At the PET-MAD-S 1.6 (machine-learned potential) level, BaCdOPo (space group P63mc) (+0.75% biaxial strain in the (10-10) plane) shows a cell volume per atom of 29.3 Å³ per atom.